Simulation summary

Q: What does r2SCAN+rVV10 give for a-SiO2/a-InGaZnO4 interface with a nearby oxygen vacancy (6.3 Å into the amorphous InGaZnO4 from interface 2, total charge 0, reaction: the O vacancy + H2 → 2 H on its cations) (remark: one path at one site in one model; the products have a lower arrangement; not checked against measurements)?
A: The ΔEFS vs. neutral site + H2(g) is 0.44 eV.

Q: What does r²SCAN give for an O vacancy near the interface of orthorhombic Hf0.5Zr0.5O2(100) on amorphous SiO2 (1.8 Å into the amorphous SiO2 from interface 1, total charge 0, reaction: Si-Si + H2 → Si-H + H-Si) (remark: one path at one site in one model; the products have a lower arrangement; not checked against measurements)?
A: The ΔEFS vs. neutral site + H2(g) is 0.48 eV.